Zn₅IrMg₆ [P2/m] was studied in r2SCAN meta-GGA, where its Vzz(Ir) equals -7.04 ×10²¹ V/m², its asymmetry parameter η of the Ir EFG tensor equals 0.50, its magnitude of the Ir quadrupole coupling constant equals 139 MHz and its highest-frequency Ir NQR line equals 72.3 MHz.
Within r2SCAN meta-GGA, Mg8Pt [I4/mmm] is found to have a Vzz(Pt) of 6.42 ×10²¹ V/m² and an asymmetry parameter η of the Pt EFG tensor of 0.00.
Within r2SCAN meta-GGA, GaPtMgCa [Cmc2₁] is found to have a Vzz(Pt) of 24.6 ×10²¹ V/m² and an asymmetry parameter η of the Pt EFG tensor of 0.16.
Within r2SCAN meta-GGA, AuPt₂Sc [P4/mmm] is found to have a Vzz(Pt) of -11.5 ×10²¹ V/m² and an asymmetry parameter η of the Pt EFG tensor of 0.89.
Within r2SCAN+rVV10, AuCs₂Cl₅ [I4mm] is found to have a Vzz(Au) of -11.0 ×10²¹ V/m² and an asymmetry parameter η of the Au EFG tensor of 0.00.
Within r2SCAN+rVV10, Au₃Cs₈Br₄F [R-3m] is found to have a Vzz(Au) of -1.89 ×10²¹ V/m², an asymmetry parameter η of the Au EFG tensor of 0.97, a magnitude of the Au quadrupole coupling constant of 25.0 MHz and a highest-frequency Au NQR line of 14.3 MHz.
Bi₃AuSr [Pmn2₁] was studied in r2SCAN+rVV10, where its Vzz(Au) equals 6.23 ×10²¹ V/m² and its asymmetry parameter η of the Au EFG tensor equals 0.92.
Within r2SCAN meta-GGA, PtMn₂Ge [P4/mmm] is found to have a Vzz(Pt) of -12.0 ×10²¹ V/m² and an asymmetry parameter η of the Pt EFG tensor of 0.27.
Within r2SCAN meta-GGA, AuPdSr₆ [R-3] is found to have a Vzz(Sr) of -5.74 ×10²¹ V/m², an asymmetry parameter η of the Sr EFG tensor of 0.27, a magnitude of the Sr quadrupole coupling constant of 42.3 MHz, a highest-frequency Sr NQR line of 7.01 MHz, a Vzz(Pd) of 1.47 ×10²¹ V/m² and an asymmetry parameter η of the Pd EFG tensor of 0.00.
Ga₃Au₂Mg₄ [P-1] was studied in r2SCAN meta-GGA, where its Vzz(Au) equals -14.4 ×10²¹ V/m², its asymmetry parameter η of the Au EFG tensor equals 0.97, its magnitude of the Au quadrupole coupling constant equals 191 MHz and its highest-frequency Au NQR line equals 109 MHz.
PtMo₂Ta₃ [P4/mmm] was studied in r2SCAN meta-GGA, where its Vzz(Pt) equals -20.9 ×10²¹ V/m² and its asymmetry parameter η of the Pt EFG tensor equals 0.00.
Within r2SCAN meta-GGA, IrAlLi₄O₆ [C2] is found to have a Vzz(Ir) of -26.9 ×10²¹ V/m² and an asymmetry parameter η of the Ir EFG tensor of 0.38.